Calculated properties

Crystal & Case & Functional & Remark & Bond length d(Ta-H) [Å] & Smallest bonded Ta–Ta distance [Å] & Ta-Ta bond length (max) [Å] & Surface–adsorbate Ta–Si bond length [Å] \\
\hline
adsorbate-free Ta (110) facet & surface Ta atom (bonded to 2 H and 10 Ta, and to Si of the adsorbate; 0.1 Å above the adsorbate-free surface's top heavy atom) beside reacted SiH4 (split into SiH (on Ta) and 3 × H (on Ta)), areal coverage of 0.81 per square nanometer & r2SCAN+rVV10 & other products may be lower & 2.06 & 2.85 & 3.40 & 3.06 \\